* interstitial H in amorphous In-Ga-Sn oxide (In:Ga:Sn = 1:1:1): r²SCAN (remark: a learned potential made the glass; not checked against measurements; the RPA puts such levels lower in energy; some of its traps are shallow in r2SCAN, and may ionise in a larger cell) standard deviation among sites of the thermodynamic charge transition level (+1/-1) 0.21 eV, site-to-site variation (standard deviation) of the +1/-1 level, after any energetically favourable hop at each charge 0.21 eV